## strontium hafnium oxide (Cmcm)
r²SCAN results
calculated energy gap: 4.5 eV
observed: SrHfO3 (cubic perovskite, Pm-3m): band gap = 6.1 eV